Simulation summary

revPBE run on Ga2AlN3 in Imm2, (010) surface, 9.5 Å film (remark: doubtful: it includes the strain energy of another functional's geometry) finished: surface energy = 1.7 J/m²
r²SCAN+rVV10 run on iron sesquisulfide(0001) surface in R-3c, no. 167, 9.1 Å film (remark: doubtful: it includes the strain energy of another functional's geometry) finished: surface energy = 1.6 J/m²
DFT (PBEsol) run on alpha-zirconium(0001) surface in P63/mmc, no. 194, 12.8 Å film finished: work function = 4.3 eV [observed: Zr (hcp, P63/mmc): work function 4.1 eV (298.15 K)]
MS2 run on SiTiN2(11-20) surface in R-3m, no. 166, 8.3 Å film finished: work function = 4.3 eV
DFT-LDA run on β-cobalt(111) surface, 12.0 Å film finished: work function = 5.4 eV [observed: Co (fcc, Fm-3m): work function 5 eV]
DFT (PBEsol) run on CrMnAlSb in P21, (001) surface, 9.9 Å film finished: calculated band gap = 0.0 eV
DFT (PBE) run on Ba2CaOsO6 in Fm-3m, N substituting for O, 8.33% N finished: density of states within about 0.4 eV of the Fermi level = 0.303 states/eV per atom, spin polarisation near the Fermi level = 47.54 %, net spin moment of the cell = 2.803 μB, largest spin moment on one atom = 1.286 μB
r²SCAN+D3(BJ) run on Sr3P4 in Cc, no. 9, Si on the P site (Si_{P}) (8-fold site), 1 in 16 (remark: doubtful: it includes the strain energy of another functional's geometry) finished: substitution energy = 1.3 eV
PBE+D3(BJ) run on Sn2GeSiO8 in Cmm2, Al substituting for Sn (site 2 of 2), 1 in 4 (remark: doubtful: it includes the strain energy of another functional's geometry) finished: substitution energy = -1.9 eV
MS2 run on In3GaP2As2 in Cm, (010) surface, 4.2 Å film finished: calculated band gap = 1.8 eV
HSE06@PBE run on LaYH6O6 in P-6 finished: calculated band gap = 5.6 eV
r2SCAN meta-GGA run on WTaO4(100) surface in P-421m, no. 113, 7.5 Å film finished: work function = 4.8 eV